Simulation summary

Compound, Symmetry, Case, Functional, Result
rhombohedral Ca2Pd15Ag2, R-3m, -, DFT (r2SCAN), imaginary part of the interband dielectric function at 0.5 eV 86; imaginary part of the interband dielectric function at 0.75 eV 59; imaginary part of the interband dielectric function at 1 eV 45; imaginary part of the interband dielectric function at 1.25 eV 31; imaginary part of the interband dielectric function at 1.5 eV 23; imaginary part of the interband dielectric function at 2 eV 16
tetragonal CrCo3Ni4, I4/mmm, -, DFT (r2SCAN), DOS(E_F) 0.76 per eV per atom
tetragonal FeNi9Al2, P4/mmm, -, DFT (r2SCAN), V_zz(Fe) 0.54 ×10²¹ V/m²; (V_xx − V_yy)/V_zz at the Fe site 0.00; V_zz(Al) -0.02 ×10²¹ V/m²
trigonal RaCoIO6, P312, -, DFT (r2SCAN), minimum iodine–oxygen bond distance d_min 1.90 angstrom; minimum cobalt–oxygen bond distance d_min 1.91 angstrom; minimum radium–oxygen bond distance d_min 2.74 angstrom
orthorhombic Ba6Ag2Zn, Fmmm, -, r²SCAN+rVV10, average Bader volume per Ba atom 42.0 Å^3; average Bader volume per Ag atom 43.6 Å^3; average Bader volume per Zn atom 42.7 Å^3
rhombohedral BaLa2Ag2Sn2, R-3m, -, DFT (r2SCAN), reflectivity for light of wavelength 450 nm 57 %; reflectivity for light of wavelength 550 nm 56 %; reflectivity for light of wavelength 633 nm 55 %; reflectivity for light of wavelength 650 nm 55 %
MgAuZn4, F-43m, 197Au Mössbauer spectrum, DFT (r2SCAN), ΔE_Q(Au) 0.00 mm/s
triclinic BaAlSi5O2N7, P1, -, r²SCAN shifted to the HSE06 gap, photon energy at which the direct absorption coefficient reaches 1 μm⁻¹ 5.87 eV; theoretical onset–gap separation (E_onset − E_gap) 0.61 eV; photon energy at which the direct absorption coefficient reaches 10 μm⁻¹ 6.13 eV; direct optical absorption coefficient α at λ = 589 nm 0.00 per μm; ideal solar conversion efficiency of a 0.5 micron thick PV cell without phonon-assisted absorption 0.0 %
orthorhombic NiZn2Al, Pmmn, -, DFT (r2SCAN), magnitude of the Zn quadrupole coupling constant 2.50 MHz; highest NQR transition frequency for Zn 0.695 MHz; V_zz(Al) 1.01 ×10²¹ V/m²; (V_xx − V_yy)/V_zz at the Al site 0.52; magnitude of the Al quadrupole coupling constant 3.57 MHz; highest NQR transition frequency for Al 1.02 MHz
hexagonal Ti6AlBi2, P-62m, -, DFT (r2SCAN), ε_1 at 633 nm 1.9; ε_2 at 633 nm 17
Li4Ca3Mn2N6, C2/m, -, DFT (r2SCAN), CBM effective mass 1.10 m_0
orthorhombic KU2Se6, Immm, -, r²SCAN+rVV10, minimum Se–Se interatomic distance 2.69 angstrom; minimum uranium–selenium bond distance d_min 2.88 angstrom; minimum potassium–selenium bond distance d_min 3.34 angstrom
hexagonal Ti4GaGeN2, P-6m2, -, DFT (r2SCAN), DOS(E_F) 0.45 per eV per atom
CaCu4P2, P42/mnm, -, DFT (r2SCAN), imaginary part of the interband dielectric function at 3 eV 12; imaginary part of the interband dielectric function at 5 eV 7.4
LiAlVF6, P-31c, -, r²SCAN+U, average Bader volume per Li atom 3.4 Å^3; average Bader volume per Al atom 3.0 Å^3; average Bader volume per V atom 10.6 Å^3; average Bader volume per F atom 13.4 Å^3
yttrium iron garnet (Y3Fe5O12), -, -, r²SCAN+U, valence band effective density of states N_v at room temperature 7.2e+19 cm⁻³; energy separation to the next valence band of the same spin 0.00 eV; energy offset to the valence-band maximum of the other spin channel 0.11 eV
monoclinic Lu5As2O10Cl, C2/m, -, DFT (r2SCAN), energy above the hull (EAH) 7 meV per atom; E_coh 6.26 eV/atom; D_calc 8.20 g/cc
monoclinic Sr3SeO6, P2_1/c, -, DFT (r2SCAN), energy above the hull (EAH) 26 meV per atom; E_coh 4.79 eV/atom; D_calc 5.25 g/cc
rhombohedral SiAs2Te4, R-3m, -, r²SCAN+rVV10, imaginary part of the interband dielectric function at 0.5 eV 68; imaginary part of the interband dielectric function at 0.75 eV 85; imaginary part of the interband dielectric function at 1 eV 113; imaginary part of the interband dielectric function at 1.25 eV 97; imaginary part of the interband dielectric function at 1.5 eV 55; imaginary part of the interband dielectric function at 2 eV 53
BaBiAlS4, P21/m, -, r²SCAN + spin-orbit coupling, valence-band spin splitting Δ_v 0.00 meV; valence-band spin-splitting constant 0.00 eV Å; spin splitting of the conduction band 0.00 meV; linear spin-splitting coefficient of the conduction band 0.00 eV Å
tetragonal Mg2RuPt9, P4/mmm, 99Ru Mössbauer parameters, DFT (r2SCAN), isomeric shift of ruthenium referred to Ru metal -0.45 mm/s
Zn28In, I-43m, -, DFT (r2SCAN), reflectivity for light of wavelength 450 nm 89 %; reflectivity for light of wavelength 550 nm 86 %; reflectivity for light of wavelength 633 nm 86 %; reflectivity for light of wavelength 650 nm 86 %
C3H10CuO8, P-1, -, hybrid DFT (HSE06), theoretical E_g (direct) 4.43 eV
monoclinic Tl2GeCl4F2, C2/m, -, r²SCAN+rVV10, hole eff. mass (11° from [10−1]) 0.72 m_0; hole effective mass along b 1.7 m_0; hole eff. mass (26° from [101]) 3.9 m_0